Computed values

α-cristobalite SiO2(101) at a hydroxyl coverage of 4.9 nm⁻² (one OH per silanol Si), reaction O-AlMeCl* + H → O-AlMe* + HCl (ligand's removal by a hydrogen atom; following O-H* + AlMe2Cl → O-AlMeCl* + CH4; the grafted Al is bonded to one O and one OH of the surface), A_cell = 1.63 nm² by r2SCAN+rVV10 (remark: so low a frequency is only rough) => lower bound on the transition state's imaginary frequency 98 cm-1
second reaction intermediate for cleavage of the Si–N bond in SiF3-N(SiH3)2 (silicon nitride cluster model) by HF2⁻ in aqueous solution, 1 further explicit water, etchant at 1 mol/L, associative path; at this point: adduct by B3LYP-D4/C-PCM => Si-N distance (bond to the leaving group) 2.066 Å, Si-O distance (new bond) 1.759 Å, angle between the new bond and the bond to the leaving group 88 degrees
aluminium nitride, silicon–vacancy defect pair (Si_Al–Va_Al), spin magnetic moments of 3 and 2 μB in charge states +1 and 0, respectively by DD-r2SCAN (remark: the spin is unsure; from an extrapolated curve; such barriers missed their lab check, and real ones can be far lower) => classical capture barrier from the configuration-coordinate curves (hole capture at charge 0) 0.48 eV
interstitial Rh atom in phosphosilicate glass with P/Si ratio 1/8, +2 charge state, Fermi level at the middle of the gap, averaged over supercells using the most stable site in each by DD-PBE0 on r2SCAN geometries (remark: not checked against measurements; the glass is a bond-switching model) => solution energy (against a free Rh atom) -0.70 eV
surface step RuF5* + B* → RuF4* + BF* on an Ru(0001) slab carrying 23.6 preadsorbed B atoms per nm², slab cell with a surface area of 1.02 nm² by harmonic transition-state theory on rev-vdW-DF2 (remark: this method missed its lab check on clean surfaces' barriers; the surface itself rearranges; the layer rearranges into a higher form than its reference, and a lower one may exist; an adsorbed state may be short-lived; it may split as it lands; the layer has a lower arrangement that the search missed; the search may have missed a lower arrangement of the layer; only an estimate, as no saddle converged; may be too fast, as any rise to the separated fragments isn't counted) => log10 of the forward rate constant in s⁻¹ (200 °C, per site at unit coverages) 13.0, log10 of the forward rate constant in s⁻¹ (300 °C, per site at unit coverages) 13.1, log10 of the forward rate constant in s⁻¹ (400 °C, per site at unit coverages) 13.1
additional B atom in a-TiN, one supercell, rate-limiting saddle of the lowest-barrier percolating path, N at 1.37 Å and Ti at 2.05, 2.07 and 2.14 Å nearby, without ZPE by r2SCAN (remark: not checked against measurements; for H in metallic glasses such barriers are mostly above the measured ones; a learned potential made the glass) => activation energy of permeation (per atom, from α-rhombohedral B) 2.56 eV, activation energy of diffusion 2.94 eV
Si2N2O layer on the (001) surface of silicon, Si atom (bonded to 4 N at 1.70 to 1.84 Å; 1.9 Å from the defect's centre; 3.6 Å into the amorphous Si2N2O from the other interface) at an N vacancy (charge +1; 4.6 Å into the amorphous Si2N2O from the interface) in a stack by HSE06 ΔSCF (remark: atoms' shifts narrowly missed their lab check; one small model of the interface; the frozen core made Si's shifts 12% too large in test molecules) => core-level Si 2p binding-energy shift (relative to the same atom without the defect) 0.43 eV
fluorinated monoclinic HfO2(-111) with 18.3 × 10¹⁴ F atoms/cm², one impact of a neutral 50 eV Ar atom, 75° off-normal incidence, trajectory 0.66 Å from F sitting 1.8 Å above the top and 1.29 Å from F sitting 1.0 Å above the top, 0 K substrate, depths referenced to the uppermost host atom, positive downward, negative above it by r2SCAN molecular dynamics (remark: one trajectory, not a mean) => distance from the projectile to its nearest atom (at 26 fs) 2.66 Å, distance from the projectile to its nearest atom (at 30.1 fs) 2.51 Å, distance from the projectile to its nearest atom (at 46.9 fs) 2.14 Å, distance from the projectile to its nearest atom (at 54.7 fs) 1.49 Å, distance from the projectile to its nearest atom (at 61.7 fs) 2.04 Å, distance from the projectile to its nearest atom (at 77.5 fs) 2.69 Å
gaseous AlCl(OtBu), name: (tert-butoxo)chloroaluminium by binary-encounter-Bethe (BEB) theory on G0W0 levels//ωB97X-D3(BJ) (remark: not checked against measurements) => total electron-impact ionization cross section at 70 eV 19.7 Å², total electron-impact ionization cross section at 100 eV 19.0 Å², total electron-impact ionization cross section at 200 eV 14.9 Å², total electron-impact ionization cross section at 500 eV 8.64 Å², total electron-impact ionization cross section at 1000 eV 5.21 Å²
In-Ga-O in the amorphous phase (In:Ga at. ratio 1:2), O atom (bonded to 2 In and 2 Ga; 3.08 Å from the defect) at interstitial H (charge -1; as H on metal; nearest metals In at 1.7 Å, In at 2.3 Å, Ga at 3.0 Å, In at 3.1 Å and Ga at 3.1 Å) by r2SCAN (remark: not checked against measurements; a learned potential made the glass; usually not the lowest form at this charge; without the cell's charged background, about 0.2 eV higher per unit of positive charge; with the core hole its sign may differ) => initial-state O 1s binding-energy shift (relative to its element's mean in the defect-free film) 0.28 eV, initial-state O 1s binding-energy shift (relative to the same atom without the defect) 0.24 eV
surface-fluorinated monoclinic HfO2(-111) (F coverage: 18.3 atoms/nm²), reaction Hf(NH3)2* + 4 F* → Hf vacancy + HfF4(NH3)2(g) at a top Hf atom (originally bonded to 6 F; already out on the surface, 6.3 Å from its lattice site), for a reconstructed variant of the surface, lateral cell area 1.31 nm² by HSE06-D3(BJ)//r2SCAN+rVV10 (remark: not checked against measurements; the surface has many rebuilt forms, and lower ones may exist; the surface is metastable, as it has a lower form) => desorption energy of the etch product 3.52 eV
ZnInGaO4 (R3m), Y on Ga's site, ordered model, neutral by PBEsol (partly with r2SCAN force constants) + T-matrix (remark: not checked against measurements; the real, disordered material conducts heat much less well) => lowest resonant phonon-scattering frequency (sharp or broad, from the scattering phase shifts) 2.4 THz
Mo grain boundary diffusion along the Σ9 (221)[1-10] symmetric tilt boundary in fcc Rh by RPBE (remark: the same calculation in r2SCAN missed its lab check) => migration barrier of the pair of substitutional Mo and a vacancy on Rh sites (along [1-10]) 0.97 eV, migration barrier of the pair of substitutional Mo and a vacancy on Rh sites (along [11-4]) 0.98 eV, migration barrier of the Mo interstitial or interstitialcy (along [1-10]) 0.86 eV, migration barrier of the Mo interstitial or interstitialcy (along [11-4]) 1.13 eV
the gas-phase protolysis NbH3Cp2 + HCl → NbH3CpCl + CpH by ωB97X-D3(BJ) => Nb-Cl distance (new bond in the first product) 2.30 Å, Nb-Cl Mayer bond order (new bond in the first product) 1.00, Hirshfeld charge on the Nb in the first product 0.51 e, H-C distance (new bond in the second product) 1.11 Å, H-C Mayer bond order (new bond in the second product) 0.92
polar o-HfO2 with 6.25% of the cations replaced by Lu and 1.56% of the O sites left vacant as compensation, (111) film with εxx = εyy = +2% in the film plane, one Hf30Lu2O63 SQS supercell, homogeneous reversal, former spacer layers carrying the polarization afterwards and former polar layers acting as spacers by HSE06 on r2SCAN+rVV10 geometries (remark: another path to the same state is lower) => theoretical band gap (at the transition state) 5.17 eV
TS1 for Si–O bond cleavage in SiF3-OSi(OH)3 (SiO2 cluster model) by aqueous OH⁻, 1 further explicit water, etchant at 1 mol/L, associative path; at this point: Si-O forms and H transfer by ωB97M-V/SMD//B3LYP-D4 => Si-O Wiberg bond order (bond to the leaving group) 0.81, intrinsic atomic orbital charge on the central Si 2.10 e, intrinsic atomic orbital charge on the leaving O -1.03 e, Si-O Wiberg bond order (forming bond) 0.14
(001)-oriented polar orthorhombic Hf0.5Zr0.5O2 (space group Pca2_1) between short-circuited oxygen-terminated IrO2(100) electrodes, 8 cation planes thick, ordered alloy, rutile IrO2 strained to fit the film, abrupt single-domain model, polarization counted from cubic fluorite, with 1/2 N added for each outermost cation at its top interface, polarized away from the top interface, at the interface that the polarization points away from by r2SCAN+rVV10 (remark: not checked against measurements; an electrode reconstructed; the film reconstructed here) => distance from the film's outermost cations to the electrode's first plane 2.11 Å, buckling of the electrode's first plane 0.77 Å, Bader charge of the nearer half of the electrode -0.35 e/nm², mean Bader charge of the film's outermost N -0.16 e, mean Bader charge of the film's outermost O -1.00 e, greatest height of the film's N beyond its outermost cations 2.25 Å
P-4m2 GaAlAs2 with 6.8×10²⁰ Zn atoms/cm³ occupying 6.25% of the Al positions, chemically ordered alloy, periodic neutral impurities, r2SCAN lattice of the undoped host, spin-orbit coupling neglected by HSE06 on r2SCAN geometries (remark: not checked against measurements) => Fermi level below the valence band edge 0.193 eV, Fermi level below the conduction band edge 1.937 eV
clean (2×2)-reconstructed GaAs(111)B surface, reaction Ga(C2H5)3(g) → Ga(C2H5)2* + C2H5* (dissociative adsorption) at two atoms of one trimer (bare As and bare As), in-plane supercell area 1.66 nm² by HSE06-D3(BJ)//r2SCAN+rVV10 (remark: not checked against measurements) => adsorption energy before reaction (negative if bound) -1.02 eV, reaction energy (from the separated reactants to the product, at the best site found) -1.63 eV
hafnon (hafnium(IV) silicate), hafnium–oxygen divacancy (Va_Hf–Va_O), charge 0, atom: Hf with 7 O at 1.97 to 2.22 Å, 3.7 Å from the defect by r2SCAN => Bader charge of Hf (ground state) 2.71 e, change in the Bader charge of Hf (from the perfect crystal) -0.03 e
the aqueous equilibrium [VO2(OH)2]⁻ + C6H6O2 ⇌ [VO(C6H4O2)(OH)2]⁻ + H2O, ligand, in any protonation state: catecholate by r2SCAN-D4/SMD//B3LYP-D4 with 12 explicit outer waters (remark: not checked against measurements, and ωB97M-V/SMD's mean absolute error on binding constants is 2.5 log units) => log10 of the equilibrium constant at 25 °C 1.0
Si diffusion along the Mo Σ13(510)[001] symmetric tilt GB (bcc) by r2SCAN (remark: this method missed its lab check) => segregation energy from its most stable site in bulk Mo (negative if bound) -1.05 eV
Cu (Fm-3m), cleavage through a sheet of In on Cu sites in the (111) plane, 18.09 In per nm² or 1 per primitive cell of the plane, neutral cell, cut between atomic planes 2.06 Å apart by r2SCAN (remark: not checked against measurements) => relaxed work of separation (both faces together) 1.167 J/m²
the reactant complex of the gas-phase insertion RhCl3 + SiHCl → Rh(SiHCl2)Cl2, singlet by PW6B95-D3(BJ)//ωB97X-D3(BJ) (remark: not checked against measurements; a ground state's spin is unsure) => enthalpy at 298 K relative to the separated reactants -116.2 kJ/mol